zincblende TaC, (110) surface plane, 6.7-Å-thick slab
functional: PBEsol
CBM depth below vacuum: 4.20 eV

MoCo [P4/mmm], (101) surface, 17.0 Å film
functional: PBEsol
mean nearest-neighbour (NN) spacing: 2.544 Å
slab thickness between the outermost nuclei: 14.75 Å
shortest interatomic distance d_min: 2.487 Å

rhombohedral ordered Hg0.4Zn0.6S [R3m]
functional: PET-OMat-S (machine-learned potential)
heat of formation: -0.51 eV per atom

orthorhombic Sn2TiSiO8 [Immm]
functional: PBE
calculated band gap: 1.68 eV

monoclinic ordered BaI0.25Cl1.75 [Pm]
functional: LDA
GH: 15.26 GPa
E_VRH: 40.67 GPa
highest zone-center phonon frequency of the computed cell: 212.7 cm⁻¹
excess enthalpy over a mechanical mixture of Pnma BaCl2 and Pnma BaI2: 1.935 meV atom⁻¹
ν (Hill average): 0.333
longitudinal sound speed in the polycrystalline material: 3.666 km/s

rhombohedral SiC [R-3m]
functional: HSE06
calculated minimum vertical band gap: 2.662 eV
measured: SiC (3C, F-43m): smallest direct gap = 5.8 eV (X5v-X1c critical point transition, assigned with band calculation, reflectivity)

Pb2SnSeTe2 [Imm2], (100) surface, 4.4 Å film
functional: PBEsol
surface energy σ: 0.25 J/m²

AlN, C incorporated on the N sublattice, +2.4% biaxial strain in the (0001) plane, 1/24 doping
functional: PBE
remark: doubtful: it includes the strain energy of another functional's geometry
energy of substitution: 4.50 eV

rhombohedral Cu2SeBr [R3m]
functional: MACE-MPA-0 (machine-learned potential)
remark: without LO-TO splitting
highest-frequency Γ mode without LO–TO splitting: 203 cm⁻¹

monoclinic ZrO2 [P2_1/c], (001) surface plane, 5.2-Å-thick slab
functional: HSE06@PBE
CBM depth below vacuum: 2.43 eV
measured: ZrO2 (phase not stated): electron affinity = 2.4 eV

tetragonal V2FePd [P4/mmm], neutral vanadium antisite on the Fe site, supercell of 32 atoms
functional: TPSS
density of electronic states g(E) within roughly 0.4 eV on either side of the Fermi level: 1.122 states/eV per atom

Na2AgCu3Cl6 [P31m]
functional: PET-OMat-S (machine-learned potential)
mean atomic volume: 23.7 Å3/atom